DFT results

bare Pt(111), reaction HfCl4 → HfCl3* + Cl* at a full inhibitor layer of bis(dimethylamino)dimethylsilane (bound by SiMe2(NMe2)2 → SiC6H17N2* + ½ H2; 1.2 per nm²), less one molecule per cell,, 1.67 nm² cell
functional: rev-vdW-DF2//r²SCAN+rVV10
remark: not checked against measurements
reaction energy (from the separated reactants to the adsorbed products): -1.77 eV

gas-phase dissociative electron attachment e⁻ + SbCl2(NHMe) → SbCl2⁻ + NHMe
functional: PBE0-D3(BJ)//ωB97X-D3(BJ)
remark: not checked against measurements; a ground state's spin is unsure
thermochemical threshold energy at 0 K: 0.74 eV

silicon carbide in P6<sub>3</sub>mc, #186, primary knock-on carbon atom, 4H polytype, on one of the polytype's inequivalent sites, bonded to 4 Si, 192-atom cell at 0 K, kicked about 3° off [11-20], 36° from pointing at a bonded neighbour, on a line that passes 0.2 Å from the C atom 3.1 Å ahead, one trajectory after a recoil of 20.6 eV
functional: r²SCAN molecular dynamics
distance of the struck atom from its site (at 271.43 fs): 2.39 Å

an isolated pair of neutral Sr and Re atoms, lowest electronic state found, relative to the separate atoms
functional: scalar-relativistic MP2
remark: not checked against measurements
interaction energy (0.6 Å apart): 1741.2 eV
interaction energy (0.7 Å apart): 992.9 eV
interaction energy (0.8 Å apart): 596.4 eV
interaction energy (0.9 Å apart): 365.6 eV
interaction energy (1 Å apart): 226.8 eV